r2SCAN+rVV10 gives ullmannite-type PdSbS a heat of formation of -0.46 eV atom⁻¹.
a calculation of effective masses (r2SCAN on HSE06's structure, without spin-orbit coupling) predicts that SrCu2SiS4 (P3_121) has a splitting between the top two valence bands at the VBM of 0.19 eV.
G₀W₀@r2SCAN predicts that Tl2TeO3 (P2_1/c) has a calculated direct–fundamental quasiparticle gap difference (G₀W₀, electron–hole interaction neglected) of 0.00 eV.
the study of doping limits (r2SCAN+rVV10, against HSE06's band edges) gives CuAu-ordered In0.5Al0.5As an n-type doping limit below the CBM of -0.37 eV and an E_F − E_V at the p-type doping limit of -0.40 eV.